Simulation summary

formula	symmetry	case	theory	result	lab value
GeZr$_2$TiO$_8$	Cmm2	lattice parameters set to HfZr$_2$TiO$_8$ values	B3PW91	calculated smallest direct gap 3.952 eV	-
NbRuRhAl	I$\bar{4}$m2	-	DFT (PBEsol)	bulk modulus 237 GPa	-
HgCd$_4$SeTe$_4$	R3m	+0.75% equibiaxial strain in (0001)	DFT (PBEsol)	volume 33 Å³/atom	-
Ca2CuAuGa	Cm	-	hybrid DFT (HSE06)	volume 22 Å³/atom	-
MgZnCd$_5$Te$_7$	Cm	-	DFT (PBEsol)	lowest optical phonon at the zone centre (negative if imaginary) 23.20 cm⁻¹	-
RuPSe	P2$_1$/c	+1.5% equibiaxial strain in (001)	DFT (PBEsol)	calculated band gap 0.4 eV	-
antifluorite dicalcium stannide	-	-	r2SCAN+D3(BJ)	calculated band gap 0.9 eV	Ca2Sn (PbCl2 type, Pnma): band gap 0.9 eV
WMoGeSi$_3$	Amm2	-	PBEsol+DMFT	calculated band gap 0.0 eV	-